Q: What does r²SCAN give for orthorhombic YSiH [Cmcm]?
A: The density is 4.34 g/cm³, the energy above competing phases is -41 meV/atom, the cohesive energy is 4.49 eV/atom and the states at Fermi level is 0.13 per eV per atom.

Q: What does Boltzmann equation in r2SCAN+U give for triclinic CuGd3O6 [P-1] (temperature: 300)?
A: The mean width of the phonons, as a share of their frequency, in r2SCAN+U at 300 K is 2.5 % and the share of the lattice thermal conductivity that is tunnelling between modes at 300 K by the Boltzmann equation in r2SCAN+U is 13.00 %.